- Cl-covered Ge(111), reaction P(SiH3)3(g) + Cl* → P(SiH3)2* + SiH3Cl(g) (exchange with a surface group; the two bonds swap partners) at a surface Ge atom, 1.25 nm² cell: r2SCAN+rVV10 ZPE(adsorbed state before reaction) − ZPE(separated reactants) 0.00 eV, change in zero-point energy from the separated reactants to the separated products 0.05 eV